| compound | symmetry | system | method | remark | ΔE_sub [eV] |
|---|---|---|---|---|---|
| Sc2InAlO6 | R3 | Sn substituting for Al, 1 in 4 | LAK | doubtful: it includes the strain energy of another functional's geometry | 5.78 |
| alpha-Si3N4 | P31c | Al substituting for Si (site 2 of 2), 1 in 12 | PBE | - | 1.39 |
| trigonal AlGaN2 | P3m1, No. 156 | point defect Se_N (site 3 of 6), 1 in every 24 substituted | RPBE | doubtful: it includes the strain energy of another functional's geometry | 4.01 |
| orthorhombic SnSi3Ge4 | Amm2, No. 38 | point defect Sb_Sn, -2% (001) epitaxial strain, dopant fraction 1/4 | AM05 | - | 0.49 |